DFT results

compound, space group, case, functional, remark, result
chalcopyrite cadmium silicon arsenide, I4̄2d, "+2% (100) biaxial strain, out-of-plane dimension fixed", DFT (PBEsol), without LO-TO splitting, highest optical phonon frequency at Γ 362 cm-1
ordered AlP₀.₅Sb₀.₅, Pmc2₁, "+2.4% [001] uniaxial strain, lateral dimensions fixed", HSE06 hybrid DFT, -, computed smallest direct gap 1.479 eV